DFT results

| Crystal | Case | Method | Average Born effective charge of N perpendicular to the c axis [e] | Mean Z*zz of N (z ∥ c) [e] |
|---|---|---|---|---|
| GaN (wurtzite), Ca content 12.5% and Ge content 12.5% of cation sites | fully relaxed Ga36Ca6Ge6N48 supercell, one special quasi-random structure | r2SCAN+rVV10 | -2.67 | -2.76 |